First-principles data

* Ru cluster of 4 atoms on the Si(111) surface, each top Si site bearing a single CH3, lowest form found, unreacted with the surface: rev-vdW-DF2 (remark: the same calculation in r2SCAN+rVV10 missed its lab check; may include a change of the surface itself; an atom lies within the surface; the lowest form lies wholly beneath the top layer; the flat form isn't level) energy per atom relative to the bulk metal 0.94 eV, binding energy per atom against free atoms (positive if bound) 6.22 eV, energy to split into adsorbed clusters of 2 and 2 atoms 2.58 eV
* 2-atom iron nucleus on the surface of monolayer MoTe2, lowest form found, unreacted with the surface: r2SCAN+rVV10 (remark: this method missed its lab check; an atom lies within the surface; rests on an intact structure that is metastable against reacting with the surface) energy per atom relative to the bulk metal 2.47 eV, binding energy per atom against free atoms (positive if bound) 2.42 eV